Simulation summary

Q: What does MACE-MPA-0 (machine-learned potential) give for Bi2TiAlO6 [R3]?
A: The shear modulus (Hill average) is 42.58 GPa, the Young's modulus (Hill average) is 113.6 GPa, the elastic constant C11 is 210.3 GPa, the elastic constant C12 is 121.5 GPa, the elastic constant C13 is 63.29 GPa and the elastic constant C33 is 148.1 GPa.

Task: estimate the PET-OMat-S (machine-learned potential) result for ThRu2Ga2 [I4/mmm].
Answer: shear modulus (Hill average) 29.02 GPa, Young's modulus (Hill average) 81.33 GPa, elastic constant C11 181.8 GPa, elastic constant C12 138.1 GPa, elastic constant C13 95.44 GPa and elastic constant C33 213.1 GPa

Task: estimate the MACE-MPA-0 (machine-learned potential) result for Be2TiGeO6 [R3].
Answer: shear modulus (Hill average) 36.50 GPa, Young's modulus (Hill average) 93.93 GPa, elastic constant C11 343.6 GPa, elastic constant C12 112.0 GPa, elastic constant C13 2.60 GPa and elastic constant C33 46.35 GPa

Q: What does MACE-MPA-0 (machine-learned potential) give for Ni6MgAlC2 [P4/mmm]?
A: The shear modulus (Hill average) is 58.85 GPa, the Young's modulus (Hill average) is 158.9 GPa, the elastic constant C11 is 315.4 GPa, the elastic constant C12 is 101.7 GPa, the elastic constant C13 is 114.2 GPa and the elastic constant C33 is 294.4 GPa.

Q: What does MACE-MPA-0 (machine-learned potential) give for Pb2AlNbO6 [Amm2]?
A: The shear modulus (Hill average) is 43.76 GPa and the Young's modulus (Hill average) is 115.9 GPa.

Task: estimate the MACE-MPA-0 (machine-learned potential) result for NaInFe4O8 [F-43m] (remark: not the ground state).
Answer: shear modulus (Hill average) 49.56 GPa, Young's modulus (Hill average) 131.5 GPa, elastic constant C11 164.1 GPa, elastic constant C12 106.9 GPa and elastic constant C44 71.62 GPa

Task: estimate the PET-OMAD-S+D3(BJ) (machine-learned potential) result for LiSbS3 [R3c].
Answer: shear modulus (Hill average) 29.00 GPa, Young's modulus (Hill average) 73.69 GPa, elastic constant C11 82.68 GPa, elastic constant C12 25.23 GPa, elastic constant C13 42.92 GPa and elastic constant C33 105.4 GPa

Task: estimate the PET-MAD-S 1.6 (machine-learned potential) result for InGaSe3 [Cm] (remark: doubtful: it relaxed to a cell whose proportions differ from the given one's by over 8%).
Answer: shear modulus (Hill average) 15.69 GPa, Young's modulus (Hill average) 40.57 GPa, Poisson's ratio (Hill average) 0.293, longitudinal speed of sound in a polycrystal 3.128 km/s, transverse speed of sound in a polycrystal 1.692 km/s and elastic Debye temperature 190.9 K